Simulation summary

PbSiC2 in P-4m2, on the lattice of SnSiC2 | GW (G0W0@LDA) | calculated band gap 1.74 eV
MgPb2SSe2 in P-3m1 | r2SCANh | calculated band gap 1.31 eV
SiGe3C4 in P-43m, +1% uniaxial strain along [001] | PBE0@PBE | calculated band gap 3.06 eV
CsW2C6 in #227, in the CsW2O6 lattice | DFT (PBEsol) | calculated band gap 0.00 eV